Simulation summary

| crystal | space group | system | method | remark | result |
|---|---|---|---|---|---|
| beta-Si3N4 | - | V_N–Al_Si pair, on N bonded to 3 Si at 1.73 Å on average, magnetization 0 μB per cell at charge +2 and 1 μB per cell at charge +1 | HISS | one charge is never the lowest (negative U); such values missed their lab check | vertical emission energy if radiative (electron capture at charge +2) 2.44 eV; vertical photoionization energy (electron release from charge +1) 6.57 eV; vertical emission energy if radiative (hole capture at charge +1) 0.05 eV; vertical photoionization energy (hole release from charge +2) 4.19 eV |
| MgO | Fm-3m | vanadium (V, which isn't a vacancy) on Mg's site, net spin 2 μB at charge +1 and 3 μB at charge 0 | r²SCAN | such energies were too low in their lab check | vertical emission energy if radiative (electron capture at charge +1) 1.41 eV; vertical photoionization energy (electron release from charge 0) 3.90 eV; vertical emission energy if radiative (hole capture at charge 0) 1.79 eV; vertical photoionization energy (hole release from charge +1) 4.29 eV |
| monoclinic HfO2 | P21/c, monoclinic | V_O–Ca_Hf pair, O site, CN = 3 (Hf), d_avg = 2.08 Å, M = 1 μB (q = -1), 0 μB (q = -2), metastable at q = -2 | DD-r2SCAN | the host also self-traps holes; such values missed their lab check | vertical emission energy if radiative (hole capture at charge -2) 4.53 eV; vertical photoionization energy (hole release from charge -1) 6.39 eV |
| hexagonal La2O3 | P-3m1, trigonal | C_O, spin-polarized, total moment 1 μB at charge state +5 and 0 μB at charge state +4, not the lowest-energy structure but a metastable one at charge state +5 | HSE | it has rearranged away from the named sites; one charge is never the lowest (negative U); an unsure charge correction; such energies were too low in their lab check | vertical emission energy if radiative (electron capture at charge +5) 3.08 eV |
| zinc-blende GaAs | - | Pd_Ga, total magnetization (μB): 2 for q = -1, 1 for q = -2 | DD-r2SCAN | the spin is unsure; such values missed their lab check | vertical emission energy if radiative (electron capture at charge -1) 0.08 eV; vertical photoionization energy (electron release from charge -2) 0.37 eV; vertical emission energy if radiative (hole capture at charge -2) 0.98 eV; vertical photoionization energy (hole release from charge -1) 1.27 eV |
| Si-I | - | B_Si–Al_Si pair, total magnetization (μB): 1 for q = -1, 0 for q = -2 | HSE | the pair isn't bound at some charges; such energies were too low in their lab check | vertical emission energy if radiative (electron capture at charge -1) 0.53 eV; vertical photoionization energy (hole release from charge -1) 0.61 eV |
| monoclinic ZrO2 | - | C_i, spin-polarized, total moment 0 μB at charge state +4 and 1 μB at charge state +3, not the lowest-energy structure but a metastable one at charge state +4 | DD-r2SCAN | one charge is never the lowest (negative U); the host also self-traps holes; such values missed their lab check | vertical emission energy if radiative (hole capture at charge +3) 0.80 eV; vertical photoionization energy (hole release from charge +4) 5.01 eV |
| 4H-SiC | P63mc | Be on Si's site next to Ti on Si's site, on the hexagonal site of Si and the quasi-cubic site of Si, net spin 1 μB at charge -1 and 0 μB at charge -2 | HISS | such values missed their lab check | vertical emission energy if radiative (electron capture at charge -1) 1.40 eV; vertical photoionization energy (electron release from charge -2) 2.94 eV; vertical emission energy if radiative (hole capture at charge -2) 0.74 eV; vertical photoionization energy (hole release from charge -1) 2.28 eV |
| wurtzite AlN | - | H_i–Sc_Al pair, total magnetization (μB): 1 for q = 0, 0 for q = -1 | r²SCAN | one charge is never the lowest (negative U); such energies were too low in their lab check | vertical emission energy if radiative (electron capture at charge 0) 2.17 eV; vertical photoionization energy (electron release from charge -1) 4.22 eV; vertical emission energy if radiative (hole capture at charge -1) 0.68 eV; vertical photoionization energy (hole release from charge 0) 2.74 eV |
| ZrHfO4 | Pc, monoclinic | Cr_Hf, total magnetization (μB): 1 for q = +1, 2 for q = 0 | HSE | such energies were too low in their lab check | vertical emission energy if radiative (electron capture at charge +1) 3.22 eV |
| bromellite (BeO) | - | H_i, spin-polarized, total moment 0 μB at charge state +1 and 1 μB at charge state 0, not the lowest-energy structure but a metastable one at charge state +1 | DD-r2SCAN | one charge is never the lowest (negative U); such values missed their lab check | vertical emission energy if radiative (electron capture at charge +1) 0.45 eV; vertical photoionization energy (electron release from charge 0) 9.12 eV; vertical emission energy if radiative (hole capture at charge 0) 2.59 eV; vertical photoionization energy (hole release from charge +1) 11.26 eV |
| rutile SnO2 | P42/mnm | Re on Sn's site, net spin 1 μB at charge +2 and 2 μB at charge +1 | DD-r2SCAN | such values missed their lab check | vertical emission energy if radiative (electron capture at charge +2) 0.99 eV; vertical photoionization energy (electron release from charge +1) 2.79 eV; vertical emission energy if radiative (hole capture at charge +1) 1.20 eV; vertical photoionization energy (hole release from charge +2) 3.00 eV |
| rutile TiO2 | P42/mnm, tetragonal | V_Ti, total magnetization (μB): 1 for q = -3, 0 for q = -4 | HISS | one charge is never the lowest (negative U); depends on the cell's size; such values missed their lab check | vertical emission energy if radiative (electron capture at charge -3) 1.44 eV |
| hexagonal GaN | - | H_i–Mn_Ga pair, total magnetization (μB): 3 for q = +2, 4 for q = +1 | HISS | the pair isn't bound at some charges; such values missed their lab check | vertical emission energy if radiative (electron capture at charge +2) 2.98 eV; vertical photoionization energy (hole release from charge +2) 1.08 eV |
| rhombohedral perovskite AlLaO3 | - | V_Al, total magnetization (μB): 1 for q = 0, 0 for q = -1 | DD-r2SCAN | the same atoms are lower as another defect; one charge is never the lowest (negative U); such values missed their lab check | vertical emission energy if radiative (electron capture at charge 0) 2.98 eV; vertical photoionization energy (electron release from charge -1) 6.04 eV; vertical emission energy if radiative (hole capture at charge -1) 0.21 eV; vertical photoionization energy (hole release from charge 0) 3.26 eV |
| cubic BN | - | Fe_B, spin-polarized, total moment 4 μB at charge state +1 and 5 μB at charge state 0, not the lowest-energy structure but a metastable one at charge state +1 | HSE | a lower electronic state was found; such energies were too low in their lab check | vertical emission energy if radiative (electron capture at charge +1) 4.88 eV; vertical photoionization energy (electron release from charge 0) 5.72 eV; vertical emission energy if radiative (hole capture at charge 0) 0.06 eV; vertical photoionization energy (hole release from charge +1) 0.91 eV |